First-principles data

Te$_{2}$MoO$_{9}$ [Cmmm, orthorhombic]
functional: PET-OMat-S (machine-learned potential)
incompressibility: 138 GPa